At the optB88-vdW//rev-vdW-DF2 level, adsorbed COOH on Ru(0001) (cyclopentadienyl precoverage 1.3 nm⁻²) (in-plane cell area 1.59 nm²) (remark: the same calculation in rev-vdW-DF2 missed its lab check on clean surfaces; the clean surface's cell may differ in width) shows a change in E_ads with respect to the pristine surface (positive = less strongly bound) of -0.13 eV. At the rev-vdW-DF2 level, atomic H coadsorbed with Cp on Mo(110) (Cp preadsorbed at 1.7 per nm²) (in-plane cell area 1.75 nm²) (remark: this method missed its lab check on clean surfaces; the clean surface's cell may differ in width) shows a change in E_ads with respect to the pristine surface (positive = less strongly bound) of 0.02 eV. At the RPBE//rev-vdW-DF2 level, H₂ adsorbed on Rh(111) already carrying 7.0 Cl adatoms per square nanometre (in-plane cell area 1.01 nm²) (remark: the same calculation in rev-vdW-DF2 missed its lab check on clean surfaces; it may split as it lands; it binds differently on the clean surface) shows a change in E_ads with respect to the pristine surface (positive = less strongly bound) of 0.26 eV. At the RPBE//rev-vdW-DF2 level, NH₃* on Ir(111) at an acac precoverage of 3.1 nm⁻² (1.61 nm² cell, acac: acetylacetonate) (remark: the same calculation in rev-vdW-DF2 missed its lab check on clean surfaces; the layer rearranges into a higher form than its reference, and a lower one may exist; the layer has a lower arrangement that the search missed; the search may have missed a lower arrangement of the layer; the clean surface's cell may differ in width) shows a change in E_ads with respect to the pristine surface (positive = less strongly bound) of 0.78 eV.